Simulation summary

La8 Pt2 Rh3 (C2/m, #12) was studied in r2SCAN meta-GGA, where its Pt 5d orbital occupancy per atom equals 8.9 and its centre of gravity of the occupied Pt 5d states with respect to the Fermi energy equals -3.50 eV.